Formula  Case  Method  Remark  Result
the reaction Ru(tmm)(CO)2* → Ru(tmm)(CO)* + CO* on Al-terminated RuAl(100)  tmm: trimethylenemethane  optB88-vdW//rev-vdW-DF2  the same calculation in rev-vdW-DF2 missed its lab check; a bond is so stretched that an adsorbate may be little more than its pieces; the barrier may be far too high, as the path may not begin at the reactant's lowest pose  activation barrier from the adsorbed reactant 1.34 eV
reaction RuCl2(CO)3* + H* → RuCl(CO)3* + HCl* on the Ru(0001) surface  -  optB88-vdW//rev-vdW-DF2  this method puts whole depositions too far uphill  reaction energy (each species adsorbed separately) 1.13 eV
CH<sub>3</sub>CH(CH<sub>3</sub>)CH<sub>3</sub>(ads) on CoAl(110) with Al/Co termination  -  detailed balance with unit sticking on r²SCAN+rVV10//rev-vdW-DF2  the same calculation in rev-vdW-DF2 missed its lab check on binding energies; the slab's lower magnetic state isn't used  log10 of the desorption rate constant in s⁻¹ (200 °C) 10.1; log10 of the desorption rate constant in s⁻¹ (300 °C) 11.0; log10 of the desorption rate constant in s⁻¹ (400 °C) 11.6
polar orthorhombic (Pca21) HfO2 with Y on 6.25% of the cation sites and Nb on 6.25% of the cation sites  stress-free, one quasi-random Hf28Y2Nb2O64 cell, uniform polarization reversal with the polar and spacer layers swapping roles  r2SCAN  the same calculation in r2SCAN+rVV10 missed its lab check; another path to the same state is lower; real films switch at far lower fields  intrinsic coercive field from the path's steepest slope (forward) 15.0 MV/cm; intrinsic coercive field from the path's steepest slope (backward) 15.9 MV/cm